Formula; Symmetry; Case; Functional; Result
Zn2GaO2N; P63mc; gap: HSE06, wavelength: 589, thickness: 500; DFT (r2SCAN); calculated EP at the smallest direct gap 3.73 eV
monoclinic Ba2 Cl7 Ho1; No. 14; -; DFT (r2SCAN); mean atomic volume 28.1 A^3/atom